First-principles data

An atomically thin sheet of WMoS$_2$Te$_2$ was studied in HSE06@PBE (remark: doubtful), where its E$_{vac}$ − E$_{CBM}$ equals 4.35 eV.
Within PBE+D3(BJ), an atomically thin sheet of As$_2$Se$_3$ in #12 (2-layer stack) is found to have an E$_{vac}$ − E$_{CBM}$ of 4.41 eV.
Within r²SCAN, a thin film exposing the (110) face of NaLaO$_2$ (thickness ~8 Å, Sm replacing the outermost La atoms) is found to have an E$_{vac}$ − E$_{CBM}$ of 2.48 eV.
The (0001) surface plane of β-Ge$_3$N$_4$ in #176 (4.6 Å slab) was studied in PBE0@PBE, where its E$_{vac}$ − E$_{CBM}$ equals 5.00 eV.
The (0 1 0) surface plane of Pt$_2$GeCO$_2$ in #7 (10.8 Å slab) was studied in GGA-PBE, where its E$_{vac}$ − E$_{CBM}$ equals 5.64 eV.
An atomically thin sheet of Hf$_2$SeS$_3$ was studied in GGA-PBE, where its E$_{vac}$ − E$_{CBM}$ equals 5.10 eV.
The (11-20) surface plane of RbGdSe$_2$ in #166 (8.4 Å slab) was studied in GGA-PBEsol, where its E$_{vac}$ − E$_{CBM}$ equals 3.07 eV.
Within GGA-PBE, the (0 1 0) surface plane of Hg$_2$SeTe in #26 (7.7 Å slab) is found to have an E$_{vac}$ − E$_{CBM}$ of 4.32 eV.
Within r²SCAN, a sheet of 3R-WS2 in R3m (1 layer) is found to have an E$_{vac}$ − E$_{CBM}$ of 3.96 eV.
Within GGA-PBEsol, the (11-20) surface of AlBN2 in P3m1 (7.1 Å film) is found to have an E$_{vac}$ − E$_{CBM}$ of 2.55 eV.
An atomically thin sheet of BiSbSe$_3$ in #160 (layer count 1) was studied in LDA, where its E$_{vac}$ − E$_{CBM}$ equals 4.99 eV.
Within HSE06@PBE, the (11-20) surface plane of CdZnTe$_2$ in #160 (4.4 Å slab) is found to have an E$_{vac}$ − E$_{CBM}$ of 2.94 eV.